Calculated properties

MoP [P-6m2], Y on Mo's site, rich limits set by the pure elements or spontaneous vacancies, ignoring other compounds by PBEsol on r²SCAN geometries (remark: not checked against measurements) => dissolution energy of Y from bulk Y (Mo-rich) 0.59 eV, dissolution energy of Y from bulk Y (P-rich) -0.93 eV
ruthenium aluminide (RuAl) [Pm-3m], K at the Ru position, chemical-potential range limited by precipitation of the pure elements or by vacancies forming spontaneously, without other compounds as competing phases by PBEsol on r²SCAN geometries (remark: not checked against measurements; may not be converged with the cell's size) => dissolution energy of K from bulk K (Ru-rich) 5.43 eV, dissolution energy of K from bulk K (Al-rich) 4.17 eV
Rh_i in amorphous Nb2O5, total cell charge 0, mean over cells of the lowest-energy site by HSE06 on r²SCAN geometries (remark: not checked against measurements; a learned potential made the glass; an electronic state is unsure; the glass settled further in some cells) => incorporation energy relative to an isolated Rh atom -2.64 eV
zirconium nitride (ZrN) [Fm-3m], Be at the Zr position by PBEsol on r²SCAN geometries (remark: not checked against measurements) => Be impurity formation energy, referenced to bulk Be and bulk Zr 3.27 eV
dimolybdenum carbide (Mo2C) [Pbcn], vanadium at the Mo position, chemical-potential range limited by precipitation of the pure elements or by vacancies forming spontaneously, without other compounds as competing phases by optB86b-vdW on r²SCAN geometries (remark: not checked against measurements) => dissolution energy of V from bulk V (Mo-rich) -0.65 eV, dissolution energy of V from bulk V (C-rich) -0.93 eV
ditungsten nitride (W2N) [I4_1/amd], Y at the W position by PBEsol on r²SCAN geometries (remark: not checked against measurements; the host's order may not be its lowest) => Y impurity formation energy, referenced to bulk Y and bulk W -1.31 eV
Rh_i in amorphous TeO2, q = -1, midgap Fermi level, mean over the most stable site in each supercell by r²SCAN+rVV10 on r²SCAN geometries (remark: not checked against measurements; a learned potential made the glass) => solution energy referenced to bulk Rh 0.91 eV, incorporation energy relative to an isolated Rh atom -4.87 eV
trimolybdenum silicide (Mo3Si) [Pm-3n], In at the Si position by optB86b-vdW on r²SCAN geometries (remark: not checked against measurements) => In impurity formation energy, referenced to bulk In and bulk Si 2.09 eV
one additional Ir atom in an amorphous SiOₓ network with x = 1.5, total cell charge 0, mean over cells of the lowest-energy site by HSE06 on r²SCAN geometries (remark: not checked against measurements; the glass is a bond-switching model) => incorporation energy relative to an isolated Ir atom -5.32 eV
TaN [P-62m], Cd on N's site by PBEsol on r²SCAN geometries (remark: not checked against measurements; may not be converged with the cell's size) => dissolution energy of Cd with bulk Cd and N2 as reference states 11.46 eV
titanium diboride (TiB2) [P6/mmm], Mn at the Ti position by DFT (r2SCAN) (remark: not checked against measurements; may not be converged with the cell's size) => Mn impurity formation energy, referenced to bulk Mn and bulk Ti 2.95 eV
Re [P63/mmc], V on Re's site by DFT (r2SCAN) (remark: not checked against measurements) => solution energy of V relative to bulk V 0.35 eV
WSi2 [I4/mmm], Y on W's site by optB86b-vdW on r²SCAN geometries (remark: not checked against measurements; may not be converged with the cell's size) => Y impurity formation energy, referenced to bulk Y and bulk W 2.34 eV
CoSi [P213], I trapped at a vacancy of Si, I next to 7 Co and 6 Si, including the vacancy's formation, I taken from I2 gas, removed Si referred to the pure element by r²SCAN+rVV10 on rescaled r²SCAN geometries (remark: not checked against measurements) => solution energy E_sol excluding zero-point energy 6.19 eV, dissolution energy with r2SCAN zero-point correction 6.22 eV
NbAl3 [I4/mmm], P trapped at a vacancy of Al, the lowest of the inequivalent Al sites, P next to 8 Al and 4 Nb, including the vacancy's formation, P taken from P2 gas, removed Al referred to the pure element by PBEsol on rescaled r²SCAN geometries (remark: not checked against measurements) => solution energy E_sol excluding zero-point energy -0.65 eV, dissolution energy with r2SCAN zero-point correction -0.63 eV
RuTi [Pm-3m], Mg on Ru's site by DFT (r2SCAN) (remark: not checked against measurements) => Mg impurity formation energy, referenced to bulk Mg and bulk Ru 2.36 eV